Computed values

1. FE Hf$_{0.5}$Zr$_{0.5}$O$_{2}$(111) (Pca2_1) between (111)-oriented platinum plates with no voltage across them, 6 cation planes thick, ordered alloy, fcc Pt strained to fit the film, abrupt single-domain model, polarization counted from cubic fluorite, with La in place of all the outermost cations and 1/2 O removed for each outermost cation at its top interface, polarized toward the top interface: PBEsol on r2SCAN+rVV10 geometries (remark: not checked against measurements; an electrode reconstructed; an electrode reconstructed in the reference capacitor) change in electron barrier height at the top interface relative to the stoichiometric interface 0.55 eV
2. a shorted capacitor of wurtzite Al0.67Sc0.33N (0001) between Mo(110) electrodes, 8 cation planes thick, ordered alloy with zigzag chains of the rarer cation, bcc Mo strained to fit the film, single domain, with Mg in place of all the outermost cations at its top interface, polarized toward the top interface: LDA on r2SCAN+rVV10 geometries (remark: not checked against measurements; an interface reacted) change in electron barrier height at the top interface relative to the stoichiometric interface -0.42 eV
3. a shorted capacitor of polar (Pca21) Hf0.5Zr0.5O2 (001) between Ta-ended TaN(111) electrodes, 8 cation planes thick, ordered alloy, rock-salt TaN strained to fit the film, abrupt single-domain model, polarization counted from cubic fluorite, with 1/2 O removed for each outermost cation at its top interface, polarized toward the top interface: LDA on r2SCAN+rVV10 geometries (remark: not checked against measurements; an electrode reconstructed; an electrode reconstructed in the reference capacitor) change in electron barrier height at the top interface relative to the stoichiometric interface -1.11 eV
4. FE Hf$_{0.5}$Zr$_{0.5}$O$_{2}$(111) (Pca2_1) between (111)-oriented rhodium plates with no voltage across them, 6 cation planes thick, ordered alloy, fcc Rh strained to fit the film, abrupt single-domain model, polarization counted from cubic fluorite, with 1/2 O added and 1/2 H added for each outermost cation at its top interface, polarized away from the top interface: r2SCAN+rVV10 (remark: not checked against measurements) change in electron barrier height at the top interface relative to the stoichiometric interface 0.22 eV